| Formula | Space group | Case | Method | Energy relative to the R-3m order with 25% unlike pairs [meV/atom] |
|---|---|---|---|---|
| Pb2 S1 Te1 | R3m | ordered, space group R3m, 38% unlike pairs | HSE06 hybrid DFT | -0.243 |